Simulation summary

tetragonal PTO, Rh incorporated on the Ti sublattice by DD-RSH-CAM → minimum Rh–O interatomic distance in charge state -1 1.98 angstrom, off-centre displacement of the Rh atom at charge -1 0.33 angstrom, minimum Rh–O interatomic distance in charge state -2 2.05 angstrom, off-centre displacement of the Rh atom at charge -2 0.22 angstrom, minimum Rh–O interatomic distance in charge state -3 2.06 angstrom, off-centre displacement of the Rh atom at charge -3 0.26 angstrom
HfSiO4 (I41/amd), Rh on Si's site by DD-RSH-CAM → minimum Rh–O interatomic distance in charge state -4 1.98 angstrom, off-centre displacement of the Rh atom at charge -4 0.85 angstrom, minimum Rh–O interatomic distance in charge state -5 1.97 angstrom, off-centre displacement of the Rh atom at charge -5 0.90 angstrom
HfO2 (P42/nmc), Rh on Hf's site by DD-RSH-CAM (remark: this charge state isn't settled) → minimum Rh–O interatomic distance in charge state -3 2.00 angstrom, off-centre displacement of the Rh atom at charge -3 1.18 angstrom